DFT results

| Compound | Symmetry | Functional | Shear modulus [GPa] | Young's modulus [GPa] |
|---|---|---|---|---|
| monoclinic B3 Fe9 H8 N1 O40 Si12 | Cm, #8 | r2SCAN+U+rVV10 | 14 | 39 |
| orthorhombic Al1 Ga3 O6 | Pna2$_{1}$, #33 | r2SCAN | 84 | 222 |
| trigonal F2 I1 Y1 | P$\bar{3}$m1, #164 | r2SCAN+rVV10 | 30 | 77 |
| trigonal Cu1 K1 Li1 O4 P1 | P3$_{2}$, #145 | r2SCAN | 30 | 76 |
| triclinic LiC$_{32}$O$_{4}$N$_{2}$H$_{33}$ | P1, #1 | r2SCAN+D4 | 6 | 15 |
| orthorhombic Mn1 O6 Ti2 | Pnnm, #58 | r2SCAN | 123 | 313 |
| rhombohedral N8 Sc4 Zr3 | R$\bar{3}$m, #166 | r2SCAN | 152 | 367 |
| trigonal In3 Sb1 Te2 | P$\bar{3}$m1, #164 | r2SCAN+rVV10 | 27 | 69 |
| orthorhombic B1 Cd1 In1 O4 | Pnma, #62 | r2SCAN | 45 | 121 |
| rhombohedral Mg22 Y6 Zr1 | R3m, #160 | r2SCAN | 24 | 60 |
| trigonal Ca1 Cu2 Mg1 P2 | P$\bar{3}$m1, #164 | r2SCAN+rVV10 | 49 | 125 |
| triclinic Al2 Cr1 Ga1 O12 Si1 V1 | P$\bar{1}$, #2 | r2SCAN | 57 | 145 |
| monoclinic As1 O4 Sb1 | P2$_{1}$/m, #11 | r2SCAN | 19 | 46 |
| rhombohedral Hf1 Sr1 Zn3 | R$\bar{3}$m, #166 | r2SCAN+rVV10 | 24 | 63 |
| tetragonal B2 Fe5 Zn1 | I4/mcm, #140 | r2SCAN | 107 | 269 |
| Rb2CuVTe2Se2 | C2/c | PBEsol | 7 | 19 |